Computed values

* α-cristobalite SiO2(101) with 4.9 single silanols per nm², N atom (in C10H29N4Ta; bonded to H, 2 C and Ta; donating an H bond to O; one of 2 alike) of reacted Ta(NtBu)(NMe2)3 (turned into C10H29N4Ta (with H2 from the slab, on O)), coverage 0.61 per nm²: PBEsol ΔSCF on r2SCAN+rVV10 geometries (remark: its lab check passed, but had no case like this; other products may be lower) core-level N 1s binding energy (from the vacuum level of the adsorbate-free surface, calibrated to one measured line) 405.53 eV
* β-Si<sub>3</sub>N<sub>4</sub>(0001) surface with 6.0 NH<sub>2</sub> and 6.0 NH groups per nm², N atom (in NH; bonded to H, and to N and Si of the surface) of reacted NH (turned into H3N2 (with NH2 from the slab, on Si)), adsorption density 0.67 nm⁻²: PBEsol ΔSCF on r2SCAN+rVV10 geometries (remark: its lab check passed, but had no case like this; other products may be lower) core-level N 1s binding energy (from the vacuum level of the adsorbate-free surface, calibrated to one measured line) 402.76 eV, core-level N 1s binding-energy shift (relative to the substrate's own line) 2.20 eV